First-principles data

At the HSE12s level, a (110)-oriented Co2Ge3O8 surface (C2/m) (14.7 Å thick film) shows a calculated band-gap energy of 3.99 eV.